Computed values

formula  space group  case  theory  remark  result
rhombohedral ZnPb₃Se₄  R-3m  -  GFN1-xTB (tight binding)  -  arithmetic mean of the Voigt and Reuss shear moduli 18.11 GPa; VRH Young's modulus 50.33 GPa; elastic stiffness coefficient c11 95.99 GPa; elastic stiffness coefficient c12 64.48 GPa; elastic stiffness coefficient c13 64.10 GPa; elastic stiffness coefficient c33 107.2 GPa
orthorhombic HfAl₂BaO₆  Imm2  -  HSE06@PBE  -  calculated Eg (direct) 5.700 eV
orthorhombic BiSn₂ScO₆  Imm2  pressurized to 6 GPa  DFT-PBE  -  average volume per atom 14 Å³ per atom
W2ZnAl  P4/mmm  -  DFT-PBEsol  -  average volume per atom 15 Å³ per atom
BaCaHfZrO6  F-43m  -  DFT-r2SCAN  -  calculated E_gap 4.0 eV
Al2PAs  Cm  on the lattice of Ga2PAs  DFT-PBE  -  harmonic average of the effective mass of holes over crystal directions 0.289 m_0
monoclinic Sn₂Si₂SO₇  Cm  -  DFT-r2SCAN  -  calculated E_gap 1.5 eV
CuScPCl  R3m  -  r²SCAN+D3(BJ)-ATM  doubtful: it includes the strain energy of another functional's geometry  enthalpy of formation -0.9 eV/atom